L12 Fe3Ge, beryllium at the iron position, substitution level 1/24 by DFT-HSE06 → electronic DOS in a window of about ±0.4 eV centered on the Fermi energy 0.282 states/eV per atom, DOS spin polarization near E_F -29.94 %, maximum spin magnetic moment on a single atom 3.044 Bohr magnetons
beta-Nb2C, lanthanum at the niobium position, 16.7% La doping by DFT-HSE06 → electronic DOS in a window of about ±0.4 eV centered on the Fermi energy 0.434 states/eV per atom
Pt5Ag3 [C2/m] by DFT-r2SCAN → electronic DOS in a window of about ±0.4 eV centered on the Fermi energy 0.851 states/eV per atom
IrSn [P-3m1], Be substituting for Sn, 1 in 18 by DFT-HSE06 → electronic DOS in a window of about ±0.4 eV centered on the Fermi energy 0.290 states/eV per atom
La2InBi5 [Cmmm], lead at the indium position, substitution level 1/4 by HISS → electronic DOS in a window of about ±0.4 eV centered on the Fermi energy 0.455 states/eV per atom
IrPdZnSn [I-4m2], neutral Ir vacancy, 32-atom cell by DFT-HSE06 → electronic DOS in a window of about ±0.4 eV centered on the Fermi energy 0.284 states/eV per atom
YCu4Ga8 [C2/m] by r2SCAN+D3(BJ) → electronic DOS in a window of about ±0.4 eV centered on the Fermi energy 0.259 states/eV per atom
Si7C [Cm], B substituting for C (site 1 of 2), 25% B by DFT-HSE06 → electronic DOS in a window of about ±0.4 eV centered on the Fermi energy 0.091 states/eV per atom
TiAl3-type Pd3In by optB86b-vdW → electronic DOS in a window of about ±0.4 eV centered on the Fermi energy 0.571 states/eV per atom
La2Cu2O5 [Pbam], zirconium at the copper position, substitution level 1/8 by DFT-PBEsol → electronic DOS in a window of about ±0.4 eV centered on the Fermi energy 0.207 states/eV per atom
tistarite (Ti2O3) by DFT (LDA) → electronic DOS in a window of about ±0.4 eV centered on the Fermi energy 0.563 states/eV per atom
Ti2VAu [P42/mmc], neutral vanadium monovacancy, 32-site supercell by DFT-PBEsol (remark: doubtful) → electronic DOS in a window of about ±0.4 eV centered on the Fermi energy 1.053 states/eV per atom, DOS spin polarization near E_F -0.01 %, total magnetization of the cell 2.137 Bohr magnetons, maximum spin magnetic moment on a single atom 1.157 Bohr magnetons